{"compound": "CrRh5Ir2", "space_group": "I4/mmm", "method": "r²SCAN", "Cr 3d electron count per atom (filled states)": 4.9, "centre of gravity of the occupied Cr 3d states with respect to the Fermi energy [eV]": -2.22, "Rh 4d electron count per atom (filled states)": 8.2, "centre of gravity of the occupied Rh 4d states with respect to the Fermi energy [eV]": -3.18, "Ir 5d electron count per atom (filled states)": 7.8, "centre of gravity of the occupied Ir 5d states with respect to the Fermi energy [eV]": -3.72}
{"compound": "rhombohedral Zr3Co8Pt", "space_group": "R3m, rhombohedral", "method": "r²SCAN", "Zr 4d electron count per atom (filled states)": 3.2, "centre of gravity of the occupied Zr 4d states with respect to the Fermi energy [eV]": -2.74, "Co 3d electron count per atom (filled states)": 7.8, "centre of gravity of the occupied Co 3d states with respect to the Fermi energy [eV]": -2.64, "Pt 5d electron count per atom (filled states)": 9.0, "centre of gravity of the occupied Pt 5d states with respect to the Fermi energy [eV]": -3.69}
{"compound": "orthorhombic Rh3BiTe", "space_group": "Pmc2_1, orthorhombic", "method": "r²SCAN", "Rh 4d electron count per atom (filled states)": 8.4, "centre of gravity of the occupied Rh 4d states with respect to the Fermi energy [eV]": -2.44, "Bi 6s electron count per atom (filled states)": 1.7, "centre of gravity of the occupied Bi 6s states with respect to the Fermi energy [eV]": -11.83, "Bi 6p electron count per atom (filled states)": 3.0, "centre of gravity of the occupied Bi 6p states with respect to the Fermi energy [eV]": -4.13}
{"compound": "monoclinic Ca2Ag3Au", "space_group": "Cm, monoclinic", "method": "r²SCAN", "Ag 4d electron count per atom (filled states)": 9.9, "centre of gravity of the occupied Ag 4d states with respect to the Fermi energy [eV]": -4.99, "Au 5d electron count per atom (filled states)": 9.8, "centre of gravity of the occupied Au 5d states with respect to the Fermi energy [eV]": -4.59}
{"compound": "CsMoO2(NO3)3", "space_group": "C2", "method": "r²SCAN", "Cs 5p electron count per atom (filled states)": 6.0, "occupied Cs 5p band centre relative to the VBM [eV]": -5.16, "Mo 4d electron count per atom (filled states)": 3.5, "occupied Mo 4d band centre relative to the VBM [eV]": -3.77, "N 2p electron count per atom (filled states)": 1.8, "occupied N 2p band centre relative to the VBM [eV]": -7.53}
{"compound": "monoclinic Sc8NiAu2", "space_group": "C2/m, monoclinic", "method": "r²SCAN", "Sc 3d electron count per atom (filled states)": 1.9, "centre of gravity of the occupied Sc 3d states with respect to the Fermi energy [eV]": -1.36, "Ni 3d electron count per atom (filled states)": 8.8, "centre of gravity of the occupied Ni 3d states with respect to the Fermi energy [eV]": -2.36, "Au 5d electron count per atom (filled states)": 9.5, "centre of gravity of the occupied Au 5d states with respect to the Fermi energy [eV]": -5.34}
{"compound": "tetragonal V3Cr2", "space_group": "I4/mmm, tetragonal", "method": "r²SCAN", "V 3d electron count per atom (filled states)": 3.9, "centre of gravity of the occupied V 3d states with respect to the Fermi energy [eV]": -1.52, "Cr 3d electron count per atom (filled states)": 5.2, "centre of gravity of the occupied Cr 3d states with respect to the Fermi energy [eV]": -1.61}
{"compound": "orthorhombic ScZr2Ti", "space_group": "Pmmn, orthorhombic", "method": "r²SCAN", "Sc 3d electron count per atom (filled states)": 1.8, "centre of gravity of the occupied Sc 3d states with respect to the Fermi energy [eV]": -0.97, "Zr 4d electron count per atom (filled states)": 3.2, "centre of gravity of the occupied Zr 4d states with respect to the Fermi energy [eV]": -1.41, "Ti 3d electron count per atom (filled states)": 2.8, "centre of gravity of the occupied Ti 3d states with respect to the Fermi energy [eV]": -1.26}
{"compound": "tetragonal SrMgPd5P2", "space_group": "P4/mmm, tetragonal", "method": "r²SCAN", "Pd 4d electron count per atom (filled states)": 9.4, "centre of gravity of the occupied Pd 4d states with respect to the Fermi energy [eV]": -3.10, "P 3p electron count per atom (filled states)": 3.8, "centre of gravity of the occupied P 3p states with respect to the Fermi energy [eV]": -4.32}
{"compound": "cubic Ca4Rh7Bi6", "space_group": "Im-3m, cubic", "method": "r²SCAN", "Rh 4d electron count per atom (filled states)": 8.6, "centre of gravity of the occupied Rh 4d states with respect to the Fermi energy [eV]": -2.17, "Bi 6s electron count per atom (filled states)": 1.7, "centre of gravity of the occupied Bi 6s states with respect to the Fermi energy [eV]": -11.57, "Bi 6p electron count per atom (filled states)": 3.6, "centre of gravity of the occupied Bi 6p states with respect to the Fermi energy [eV]": -3.43}
{"compound": "Sr2MgAg3In4", "space_group": "P-4m2", "method": "r²SCAN", "Ag 4d electron count per atom (filled states)": 9.8, "centre of gravity of the occupied Ag 4d states with respect to the Fermi energy [eV]": -5.03, "In 5s electron count per atom (filled states)": 1.5, "centre of gravity of the occupied In 5s states with respect to the Fermi energy [eV]": -5.46, "In 5p electron count per atom (filled states)": 2.7, "centre of gravity of the occupied In 5p states with respect to the Fermi energy [eV]": -2.04}
{"compound": "monoclinic C15H16N2O2", "space_group": "P2_1, monoclinic", "method": "r2SCAN+rVV10", "N 2p electron count per atom (filled states)": 3.4, "occupied N 2p band centre relative to the VBM [eV]": -4.15}
{"compound": "PtP4F12", "space_group": "I-43m", "method": "r2SCAN+rVV10", "Pt 5d electron count per atom (filled states)": 9.0, "occupied Pt 5d band centre relative to the VBM [eV]": -3.03, "P 3p electron count per atom (filled states)": 1.6, "occupied P 3p band centre relative to the VBM [eV]": -5.85, "F 2p electron count per atom (filled states)": 5.5, "occupied F 2p band centre relative to the VBM [eV]": -5.97}
{"compound": "triclinic NaBeBO3", "space_group": "P-1, triclinic", "method": "r²SCAN", "B 2p electron count per atom (filled states)": 1.1, "occupied B 2p band centre relative to the VBM [eV]": -4.71, "O 2p electron count per atom (filled states)": 5.0, "occupied O 2p band centre relative to the VBM [eV]": -2.97}
{"compound": "tetragonal ScPaTi2O8", "space_group": "I-4, tetragonal", "method": "r²SCAN", "Sc 3d electron count per atom (filled states)": 1.1, "occupied Sc 3d band centre relative to the VBM [eV]": -2.82, "Pa 6d electron count per atom (filled states)": 1.5, "occupied Pa 6d band centre relative to the VBM [eV]": -3.75, "Pa 5f electron count per atom (filled states)": 1.4, "occupied Pa 5f band centre relative to the VBM [eV]": -2.21}
{"compound": "monoclinic In3UCl7", "space_group": "Cm, monoclinic", "method": "r2SCAN+U", "Cl 3p electron count per atom (filled states)": 5.3, "occupied Cl 3p band centre relative to the VBM [eV]": -3.00}
{"compound": "orthorhombic LaAsSe3", "space_group": "Pnma, orthorhombic", "method": "r²SCAN", "Se 4p electron count per atom (filled states)": 4.4, "occupied Se 4p band centre relative to the VBM [eV]": -2.94}
{"compound": "monoclinic KTi5S8", "space_group": "C2/m, monoclinic", "method": "r²SCAN", "K 3p electron count per atom (filled states)": 6.0, "centre of gravity of the occupied K 3p states with respect to the Fermi energy [eV]": -14.96, "Ti 3d electron count per atom (filled states)": 2.8, "centre of gravity of the occupied Ti 3d states with respect to the Fermi energy [eV]": -3.07, "S 3p electron count per atom (filled states)": 4.7, "centre of gravity of the occupied S 3p states with respect to the Fermi energy [eV]": -4.08}
{"compound": "rhombohedral La6CoNiAg2", "space_group": "R-3, rhombohedral", "method": "r²SCAN", "La 5d electron count per atom (filled states)": 2.3, "centre of gravity of the occupied La 5d states with respect to the Fermi energy [eV]": -1.61, "La 4f electron count per atom (filled states)": 0.2, "centre of gravity of the occupied La 4f states with respect to the Fermi energy [eV]": -1.50, "Co 3d electron count per atom (filled states)": 7.9, "centre of gravity of the occupied Co 3d states with respect to the Fermi energy [eV]": -2.00}
{"compound": "tetragonal Y2MnPt3Ge4", "space_group": "P-4m2, tetragonal", "method": "r²SCAN", "Y 4d electron count per atom (filled states)": 2.0, "centre of gravity of the occupied Y 4d states with respect to the Fermi energy [eV]": -2.74, "Mn 3d electron count per atom (filled states)": 5.6, "centre of gravity of the occupied Mn 3d states with respect to the Fermi energy [eV]": -3.17, "Pt 5d electron count per atom (filled states)": 9.0, "centre of gravity of the occupied Pt 5d states with respect to the Fermi energy [eV]": -4.09}
{"compound": "Ag5In2Ga2", "space_group": "C2/m", "method": "r²SCAN", "Ag 4d electron count per atom (filled states)": 9.8, "centre of gravity of the occupied Ag 4d states with respect to the Fermi energy [eV]": -5.17, "In 5s electron count per atom (filled states)": 1.3, "centre of gravity of the occupied In 5s states with respect to the Fermi energy [eV]": -5.31, "In 5p electron count per atom (filled states)": 2.2, "centre of gravity of the occupied In 5p states with respect to the Fermi energy [eV]": -3.34}
{"compound": "hexagonal La5CuPb3", "space_group": "P6_3/mcm, hexagonal", "method": "r²SCAN", "La 5d electron count per atom (filled states)": 2.1, "centre of gravity of the occupied La 5d states with respect to the Fermi energy [eV]": -1.53, "La 4f electron count per atom (filled states)": 0.1, "centre of gravity of the occupied La 4f states with respect to the Fermi energy [eV]": -1.19, "Cu 3d electron count per atom (filled states)": 9.7, "centre of gravity of the occupied Cu 3d states with respect to the Fermi energy [eV]": -3.16}
{"compound": "monoclinic Ti3SnO7", "space_group": "P2_1/m, monoclinic", "method": "r²SCAN", "Ti 3d electron count per atom (filled states)": 1.9, "occupied Ti 3d band centre relative to the VBM [eV]": -4.55, "Sn 5s electron count per atom (filled states)": 1.7, "occupied Sn 5s band centre relative to the VBM [eV]": -3.77, "Sn 5p electron count per atom (filled states)": 1.0, "occupied Sn 5p band centre relative to the VBM [eV]": -3.62}
{"compound": "hexagonal Er3CuGeS7", "space_group": "P6_3, hexagonal", "method": "r²SCAN", "S 3p electron count per atom (filled states)": 4.7, "occupied S 3p band centre relative to the VBM [eV]": -2.84}
{"compound": "monoclinic Rb2Sc2ZrTe6", "space_group": "C2/m, monoclinic", "method": "r2SCAN+rVV10", "Rb 4p electron count per atom (filled states)": 6.0, "occupied Rb 4p band centre relative to the VBM [eV]": -11.86, "Sc 3d electron count per atom (filled states)": 1.7, "Zr 4d electron count per atom (filled states)": 2.7, "Te 5s electron count per atom (filled states)": 1.8, "occupied Te 5s band centre relative to the VBM [eV]": -10.72}
{"compound": "usovite-type Ba2CaCuFe2F14", "method": "r2SCAN+U", "F 2p electron count per atom (filled states)": 5.7, "occupied F 2p band centre relative to the VBM [eV]": -2.56}
{"compound": "monoclinic CaVSi2O6", "space_group": "C2/c, monoclinic", "method": "r2SCAN+U", "V 3d electron count per atom (filled states)": 3.5, "occupied V 3d band centre relative to the VBM [eV]": -0.91, "Si 3p electron count per atom (filled states)": 0.9, "occupied Si 3p band centre relative to the VBM [eV]": -7.74, "O 2p electron count per atom (filled states)": 5.2, "occupied O 2p band centre relative to the VBM [eV]": -5.97}
{"compound": "C6H4KNO3", "space_group": "P21/c", "method": "r2SCAN+rVV10", "N 2p electron count per atom (filled states)": 1.9, "occupied N 2p band centre relative to the VBM [eV]": -8.14, "H 1s electron count per atom (filled states)": 0.7, "occupied H 1s band centre relative to the VBM [eV]": -5.85}
{"compound": "monoclinic RbPaSe2Cl", "space_group": "P2_1/m, monoclinic", "method": "r2SCAN+rVV10", "Rb 4p electron count per atom (filled states)": 6.0, "occupied Rb 4p band centre relative to the VBM [eV]": -11.54, "Pa 6d electron count per atom (filled states)": 2.3, "Pa 5f electron count per atom (filled states)": 1.8, "occupied Pa 5f band centre relative to the VBM [eV]": -1.06, "Se 4p electron count per atom (filled states)": 4.6}
{"compound": "monoclinic KBCF6", "space_group": "P2_1/c, monoclinic", "method": "r²SCAN", "F 2p electron count per atom (filled states)": 5.5, "occupied F 2p band centre relative to the VBM [eV]": -3.63}
{"compound": "monoclinic C17H15BrOS", "space_group": "P2_1, monoclinic", "method": "r2SCAN+rVV10", "S 3p electron count per atom (filled states)": 4.0, "occupied S 3p band centre relative to the VBM [eV]": -2.71, "Br 4p electron count per atom (filled states)": 5.0, "occupied Br 4p band centre relative to the VBM [eV]": -2.98}
{"compound": "trigonal W2Mo", "space_group": "P-3m1, trigonal", "method": "r²SCAN", "W 5d electron count per atom (filled states)": 4.9, "centre of gravity of the occupied W 5d states with respect to the Fermi energy [eV]": -3.18, "Mo 4d electron count per atom (filled states)": 5.2, "centre of gravity of the occupied Mo 4d states with respect to the Fermi energy [eV]": -3.17}